{"formula": "α-PbO2-type TiO2 with 4 Ga for Ti and 2 O vacancies in 8 formula units", "case": "lowest arrangement found, stress-free", "xc": "DFT-LDA", "remark": "the same calculation in r2SCAN+rVV10 missed its lab check; the rutile cell is probably only metastable; the α-PbO2-type cell is probably only metastable; the α-PbO2-type cell is partly reconstructed; these methods wrongly put other TiO2 phases below rutile; the α-PbO2-type cell's phonons weren't tested", "ΔE vs. rutile [meV per formula unit]": -216.1}
{"formula": "anatase TiO2 with 1 La for Ti and 1 Ta for Ti in 16 formula units", "case": "lowest arrangement found, stress-free", "xc": "DFT (PBEsol)", "remark": "the same calculation in r2SCAN+rVV10 missed its lab check; the rutile cell is partly reconstructed; the rutile cell can't hold a distortion that may lower it; these methods wrongly put other TiO2 phases below rutile", "ΔE vs. rutile [meV per formula unit]": -59.2}
{"formula": "TiO2 (anatase, 16 f.u. cell, 1 Si in place of Ti)", "case": "stress-free", "xc": "r²SCAN+rVV10", "remark": "this method missed its lab check; these methods wrongly put other TiO2 phases below rutile", "ΔE vs. rutile [meV per formula unit]": 5.7}
{"formula": "Ti-site co-substituted α-PbO2-type TiO2 (1 Mg + 2 Ta, 8-f.u. cell)", "case": "lowest arrangement found, stress-free", "xc": "HSE06 on r²SCAN+rVV10 geometries", "remark": "the same calculation in r2SCAN+rVV10 missed its lab check; these methods wrongly put other TiO2 phases below rutile; the α-PbO2-type cell's phonons weren't tested", "ΔE vs. rutile [meV per formula unit]": -5.1}
{"formula": "α-PbO2-type TiO2 with 4 Ga for Ti and 4 Sb for Ti in 8 formula units", "case": "lowest arrangement found, stress-free", "xc": "DFT-LDA", "remark": "the same calculation in r2SCAN+rVV10 missed its lab check; these methods wrongly put other TiO2 phases below rutile; the α-PbO2-type cell's phonons weren't tested", "ΔE vs. rutile [meV per formula unit]": 30.9}
{"formula": "O-site co-substituted α-PbO2-type TiO2 (1 N + 1 F, 16-f.u. cell)", "case": "lowest arrangement found, stress-free", "xc": "r²SCAN+rVV10", "remark": "this method missed its lab check; these methods wrongly put other TiO2 phases below rutile; the α-PbO2-type cell's phonons weren't tested", "ΔE vs. rutile [meV per formula unit]": -18.8}
{"formula": "α-PbO2-structured TiO2 with 1 Ti replaced by Mg and 2 O replaced by F in a cell of 8 formula units", "case": "lowest arrangement found, stress-free", "xc": "DFT (PBEsol)", "remark": "the same calculation in r2SCAN+rVV10 missed its lab check; these methods wrongly put other TiO2 phases below rutile; the α-PbO2-type cell's phonons weren't tested", "ΔE vs. rutile [meV per formula unit]": 2.5}
{"formula": "defective TiO2 (structure type α-PbO2) with 1 O missing and 1 Ti substituted by Sr in 16 f.u.", "case": "lowest arrangement found, stress-free", "xc": "r²SCAN+rVV10", "remark": "this method missed its lab check; the rutile cell is partly reconstructed; the rutile cell can't hold a distortion that may lower it; the α-PbO2-type cell is partly reconstructed; these methods wrongly put other TiO2 phases below rutile; the α-PbO2-type cell's phonons weren't tested", "ΔE vs. rutile [meV per formula unit]": -63.4}
{"formula": "anatase TiO2 supercell of 8 formula units with 1 P substituting for Ti and 1 N for O", "case": "lowest arrangement found, stress-free", "xc": "HSE06 on r²SCAN+rVV10 geometries", "remark": "the same calculation in r2SCAN+rVV10 missed its lab check; these methods wrongly put other TiO2 phases below rutile", "ΔE vs. rutile [meV per formula unit]": -119.8}
{"formula": "defective TiO2 (structure type α-PbO2) with 1 O missing and 2 Ti substituted by Gd in 16 f.u.", "case": "lowest arrangement found, stress-free", "xc": "HSE06 on r²SCAN+rVV10 geometries", "remark": "the same calculation in r2SCAN+rVV10 missed its lab check; the rutile cell is partly reconstructed; the rutile cell can't hold a distortion that may lower it; the α-PbO2-type cell is partly reconstructed; these methods wrongly put other TiO2 phases below rutile; the α-PbO2-type cell's phonons weren't tested", "ΔE vs. rutile [meV per formula unit]": -50.8}
{"formula": "defective TiO2 (structure type α-PbO2) with 1 O missing and 1 Ti substituted by Zn in 8 f.u.", "case": "lowest arrangement found, stress-free", "xc": "HSE06 on r²SCAN+rVV10 geometries", "remark": "the same calculation in r2SCAN+rVV10 missed its lab check; these methods wrongly put other TiO2 phases below rutile; the α-PbO2-type cell's phonons weren't tested", "ΔE vs. rutile [meV per formula unit]": 11.3}
{"formula": "α-PbO2-type TiO2 with 2 V for Ti and 2 N for O in 8 formula units", "case": "lowest arrangement found, stress-free", "xc": "r²SCAN+rVV10", "remark": "this method missed its lab check; these methods wrongly put other TiO2 phases below rutile; the α-PbO2-type cell's phonons weren't tested", "ΔE vs. rutile [meV per formula unit]": -13.1}